DFT results

Q: What does PBE+D3 give for the (110) facet of zinc-blende aluminum nitride (4.6-Å-thick slab)?
A: The surface energy is 2.82 J/m².

Task: estimate the PET-MAD-S 1.6 (machine-learned potential) result for the (11-20) facet of InAlAsSb (space group R3m) (4.4-Å-thick slab).
Answer: surface energy 0.43 J/m²

Q: What does PET-OMat-S (machine-learned potential) give for the (010) facet of CaPtGa (space group Pnma) (6.6-Å-thick slab)?
A: The surface energy is 0.88 J/m².

Task: estimate the PBEsol result for the (10-10) facet of gold monosulfide (AuS) (space group P63mc) (13.2-Å-thick slab).
Answer: surface energy 0.20 J/m²

Task: estimate the PBEsol result for the (110) facet of B1 lead sulfide (12.5-Å-thick slab).
Answer: surface energy 0.42 J/m²

Q: What does PBE give for the (11-20) facet of InBNP (space group P3m1) (5.1-Å-thick slab)?
A: The surface energy is 0.67 J/m².

In experiments on Cu (Fm-3m), the mean surface energy is 1.67 J/m² (near melting point).
Task: estimate the PBE+D3 result for the (111) facet of fcc copper (16.8-Å-thick slab).
Answer: surface energy 2.17 J/m²

Q: What does PET-OMat-S (machine-learned potential) give for the (001) facet of B27-titanium monoboride (4.6-Å-thick slab)?
A: The surface energy is 2.76 J/m².

Task: estimate the r2SCAN result for the (100) surface of PtPb4 (space group P4/nbm) (13.4 Å film) (remark: doubtful: it includes the strain energy of another functional's geometry).
Answer: surface energy 0.55 J/m²

Task: estimate the LDA result for the (11-20) facet of SrPtAs (space group P63/mmc) (4.3-Å-thick slab) (remark: doubtful: it includes the strain energy of another functional's geometry).
Answer: surface energy 0.92 J/m²

Q: What does r2SCAN give for the (001) surface of HfO2 (space group Pbca) (10.1 Å film)?
A: The surface energy is 1.85 J/m².

Task: estimate the MACE-MPA-0 (machine-learned potential) result for the (100) facet of FePdNi2 (space group I4/mmm) (3.6-Å-thick slab).
Answer: surface energy 1.79 J/m²